1. Hf2WTiO8 (Imm2), (100) surface, 10.0 Å film: r2SCAN meta-GGA workfunction 4.56 eV
2. InNiY2(110) slab (P4/mmm), 7.2 Å thin film: r2SCAN meta-GGA workfunction 3.44 eV